crystal & space group & case & method & remark & result \\
\hline
TiPt$_{2}$ & #63 & - & GGA-PBEsol & - & lowest zone-centre optic mode frequency (negative when imaginary) 38.72 1/cm; λ$_{e}$-ph 1.035; mean free path of electrons at 300 K 2.296 nm \\
NaLi$_{5}$O$_{6}$ & #8 & - & GGA-PBEsol & - & V/N 9 Å^3/atom \\
Mo$_{2}$ReSSe$_{5}$ & #8 & (001) in-plane biaxial strain of -2.4% & r2SCAN+D3(BJ) & - & maximum first-shell bond length around sulfur 2.380 Å; out-of-plane strain normal to (001) 1.787 % \\
L12 TiPt$_{3}$ & - & - & r²SCAN & without LO-TO splitting & maximum zone-center phonon frequency (no LO-TO splitting) 171 1/cm \\